Computed values

PBE0-D3(BJ)/SMD//B3LYP-D4 predicts that the aqueous oxidation of the Si-H bond of Si(OSiH3)(SiH3)2-H (a cluster model of silicon's native oxide) by H2O2 with F⁻ (extra explicit H2O: 3, etchant: 1 M and preassociated, oxidation: multistep) (remark: this method missed its lab check) has a Gibbs free energy of association of the separated reactants into the reactant complex at 25 °C of 29.1 kJ/mol, a first transition-state Gibbs energy referenced to infinitely separated reactants (silicon–oxygen bond formation and 2 hydrogen transfers, 25 °C) of 53.2 kJ/mol, a ΔG(INT) vs. separated reactants (adduct, 25 °C) of 46.7 kJ/mol, a second transition-state free energy at 25 °C for oxygen–hydrogen bond formation with hydrogen transfer and cleavage of the Si–H and O–O bonds, referenced to infinitely separated reactants of 83.1 kJ/mol and a Gibbs free energy of the product complex relative to the separated reactants at 25 °C of -412.6 kJ/mol.

ωB97M-V/SMD//B3LYP-D4 gives the aqueous cleavage of the Si-Si bond of Si(OH)3-Si(SiH3)(GeH3)2 (a cluster model of SiGe) by F⁻ (3 further explicit waters, etchant at 1 mol/L, associative path) (remark: this method missed its lab check) a Gibbs free energy of association of the separated reactants into the reactant complex at 25 °C of 15.3 kJ/mol, a first transition-state free energy referenced to the reactants at infinite separation (silicon–fluorine bond formation, 25 °C) of 36.4 kJ/mol, a free energy of intermediate 1 (adduct) at 25 °C with respect to the separated reactants of 20.2 kJ/mol, a Gibbs energy change from the separated reactants to transition state 2 (Si–Si bond scission) at 25 °C of 29.7 kJ/mol, a ΔG of the second intermediate vs. separated reactants (bond broken, new group bound to the center, 25 °C) of -11.2 kJ/mol and a G(TS3, H transfer) − G(isolated reactants) at 25 °C of 11.5 kJ/mol.